Computed values

Compound; Method; Remark; Result
film of Cs2SnCl6(111) on SrMg2As2(0001); r²SCAN+rVV10; -; "W_sep 0.440 J/m^2; shortest film–substrate distance 2.45 Å; interface dipole potential 0.838 eV"
film of Ir(100) on LaScO3(100); r²SCAN+rVV10; this method failed a lab check: work of separation; W_sep 2.13 J/m^2
film of Hf5Ge3(10-10) on Hf(0001); r²SCAN+rVV10; -; "W_sep 3.90 J/m^2; shortest film–substrate distance 2.78 Å; Φ(film) − Φ(substrate) -0.836 eV"
Pnnm CaCl2(010) on F-43m GaAs(100); r²SCAN+rVV10; -; "W_sep 0.366 J/m^2; shortest film–substrate distance 2.55 Å; interface dipole potential 0.555 eV"